First-principles data

PBEsol, with the gap widened to HSE06's predicts that LiHoS2 in Fd-3m (remark: 4f levels left out) has an optical dielectric constant ε∞ with the gap opened to match HSE06 of 5.3 and an ε_static (Eg widened to the HSE06 value) of 19.5.
r²SCAN0 gives OF2 in Aea2 a calculated band gap of 7.6 eV.